harmonic transition-state theory on RPBE//rev-vdW-DF2 run on H abstraction from the hfac ligand, Rh(hfac)(CO)2* → Rh(CF3C(O)CC(CF3)O)(CO)2* + H*, on C2H5-covered Rh(111) (4.5 nm⁻²), 1.57 nm² cell, hfac: hexafluoroacetylacetonate (remark: the barrier may be too high, as the path starts above the reactants' lowest state; may be too fast, as any rise to the separated fragments isn't counted) finished: log10(s_r) at 300 °C, with s_r the reactive sticking coefficient without blocking by the layer = -35.7